With r2SCAN meta-GGA, we obtain for HfNi6Si4 (space group P-6m2) a bulk modulus B_0 of 207 GPa.
With r2SCAN meta-GGA, we obtain for BaSr4Au2O8 (space group I4/mmm) a bulk modulus B_0 of 100 GPa.
With r2SCAN+rVV10, we obtain for an As_Se center in RbScSe2 (space group R-3m) a defect electron-phonon coupling strength (Huang-Rhys S) of 17.6 and an acceptor-related photoluminescence bandwidth (room temperature) of 0.37 eV.
Calculations on CsLaP2S6 (space group P21/c) with r2SCAN meta-GGA yield a volume of 27.1 Å^3/atom.
With r2SCAN meta-GGA, we obtain for ZnHfO3 (space group R-3c) an enthalpy of formation of -2.88 eV per atom.
Calculations on As2SeS2 (space group P21/c) (start: r²SCAN) with GW (G₀W₀@r2SCAN) yield a computed band gap of 2.01 eV. When As2SeS2 (amorphous) is measured, the optical gap is 1.79 eV (298 K, glass; edge at 15% transmission, 0.178 cm thick (absorption about 8 cm-1), optical transmission).
With HSE06 with spin-orbit coupling where it matters, over all directions, we obtain for BaMg2O3 (space group Immm) an electron effective mass of 0.55 mₑ.
Calculations on the (010) AgZn2AlO4 surface (space group Pmn21) with r2SCAN+rVV10 yield a surface energy per unit area of 1.13 J/m2.
With r2SCAN meta-GGA, we obtain for Ti5NbC3 (space group C2/m) a magnetization M of 0.02 μB/atom.
With r2SCAN for the defects, against the other code's G0W0 band edges, we obtain for CaAl2Si2-type BaCd2As2 a p-type Fermi-level pinning energy relative to the G₀W₀ valence band maximum of -0.25 eV and an n-type doping limit below the G0W0 CBM of -0.70 eV.
With r2SCAN meta-GGA, we obtain for MgBeSe2 (space group Pna21) a volume of 21.4 Å^3/atom.
With r2SCAN meta-GGA, we obtain for Er5P4S (space group I4/m) a particle elongation (Gibbs–Wulff construction) of 1, a flatness of the minimum-surface-energy crystal shape of 1.006, a weighted surface energy γ̄ (Wulff shape) of 0.84 J/m2, an energy of formation for a particle 5 nanometres in size of -1.842 eV per atom and a sphericity (Wulff construction) of 0.81.